We ran DFT (r2SCAN) on C<sub>27</sub>Ca<sub>2</sub>Ta<sub>25</sub> (space group I4/mmm, #139) (intermediate pair) (remark: doubtful) and found that its binding energy E<sub>b</sub> of the defect pair (negative for attraction) is 0.540 eV.
We ran hybrid DFT (HSE06) on Ir14PtAl3 (space group Pm) (close pair) (remark: doubtful: it includes the strain energy of another functional's geometry) and found that its binding energy E<sub>b</sub> of the defect pair (negative for attraction) is 0.114 eV.
When In<sub>7</sub>NiSe<sub>8</sub> (space group Cm, #8) (intermediate pair) is calculated with hybrid DFT (HSE06) (remark: doubtful: it includes the strain energy of another functional's geometry), the binding energy E<sub>b</sub> of the defect pair (negative for attraction) is -0.582 eV.
When CoSi<sub>31</sub> (space group P1, #1) (large pair separation) is calculated with r²SCAN+rVV10 (remark: doubtful: it includes the strain energy of another functional's geometry), the binding energy E<sub>b</sub> of the defect pair (negative for attraction) is 0.259 eV.
When ClPd<sub>6</sub>Se<sub>7</sub> (space group Pm, #6) (short dopant–dopant distance) is calculated with hybrid DFT (HSE06) (remark: doubtful: it includes the strain energy of another functional's geometry), the binding energy E<sub>b</sub> of the defect pair (negative for attraction) is 0.123 eV.
When Si<sub>16</sub>Tl<sub>2</sub>W<sub>9</sub> (space group C2, #5) (intermediate pair) is calculated with PET-MAD-S 1.6 (machine-learned potential), the binding energy E<sub>b</sub> of the defect pair (negative for attraction) is -0.514 eV.
We ran MACE-MPA-0 (machine-learned potential) on AsB<sub>24</sub>C<sub>5</sub> (space group Cm, #8) (intermediate pair) (remark: doubtful: the cells may differ in a second way, such as a distortion that only some of them made, so their differences needn't come from the stated change) and found that its binding energy E<sub>b</sub> of the defect pair (negative for attraction) is 2.055 eV.
When Ir<sub>6</sub>MoTa<sub>5</sub> (space group Cm, #8) (intermediate pair) is calculated with SevenNet-0 (machine-learned potential), the binding energy E<sub>b</sub> of the defect pair (negative for attraction) is -0.173 eV.
When Au<sub>2</sub>Sb<sub>5</sub>Se<sub>6</sub>Si (space group P1, #1) (intermediate pair) is calculated with PET-OMat-S (machine-learned potential) (remark: doubtful: the cells may differ in a second way, such as a distortion that only some of them made, so their differences needn't come from the stated change), the binding energy E<sub>b</sub> of the defect pair (negative for attraction) is 0.023 eV.
When Pt<sub>7</sub>Sc<sub>4</sub>Zn (space group P1, #1) (short dopant–dopant distance) is calculated with DFT (r2SCAN) (remark: doubtful), the binding energy E<sub>b</sub> of the defect pair (negative for attraction) is 0.466 eV.
We ran r²SCAN+D4 on CdGa<sub>5</sub>In<sub>2</sub>S<sub>2</sub>Se<sub>6</sub> (space group Cm, #8) (intermediate pair) (remark: doubtful: it includes the strain energy of another functional's geometry) and found that its binding energy E<sub>b</sub> of the defect pair (negative for attraction) is 0.127 eV.
We ran MACE-MPA-0 (machine-learned potential) on Cd<sub>6</sub>Hg<sub>2</sub>PS<sub>7</sub> (space group Cmm2, #35) (intermediate pair) and found that its binding energy E<sub>b</sub> of the defect pair (negative for attraction) is 0.152 eV.